First-principles data

Task: estimate the DFT (r2SCAN) result for M'-yttrium orthotantalate (#13) (remark: without LO-TO splitting).
Answer: top zone-centre optical mode 815 cm⁻¹
Experiment gives it a highest zone-centre phonon of 818 cm⁻¹ (M' (modified monoclinic), powder, Raman-active modes only, Raman spectroscopy).

Task: estimate the DFT (r2SCAN) result for tetragonal ZrNi2Si2 (#139) (biaxially strained by -1.2% in the (001) plane).
Answer: relative change in the (001) interplanar spacing 1.161 %

Q: What does DFT (LDA) give for RhCu5 (P4/mmm)?
A: The mean density of states in a window of roughly ±0.2 eV centred on E_F is 0.633 states/eV per atom.

Q: What does SCAN+rVV10 give for GaAl4P2As3 (I-4m2)?
A: The ΔE_f is -0.58 eV per atom.